Simulation summary

HfO2 [Pca21], Si on Hf's site next to Zr on Hf's site, charge -2, C1 symmetry, atom: the defect's Si, with 3 O as neighbours by r2SCAN → maximum eigenvalue of the atom's 3×3 on-site Hessian block (all other atoms frozen) 18.8 eV/Å², on-site IFC (intermediate axis, other atoms fixed) 15.4 eV/Å², minimum principal value of the onsite force-constant tensor Φ_ii (all other atoms clamped) 12.5 eV/Å²
the reaction Al(CH3CH(CH3)O)Cl* → Al(CH3CH(CH3)O)* + Cl* on Al-terminated Al3Ti(110) by rev-vdW-DF2 → breaking Al-Cl bond distance at the TS 3.58 Å, ν‡ (magnitude of the imaginary frequency, fixed slab) 40 1/cm, net adsorbate charge at the transition state from Bader analysis -1.39 e, ZPE correction to E_a,fwd -0.02 eV